DFT results

- ordered LaGa0.5Al0.5O3 [R-3], (11-20)-oriented surface, d_slab = 10.8 Å: LDA conduction band minimum below the vacuum level 3.23 eV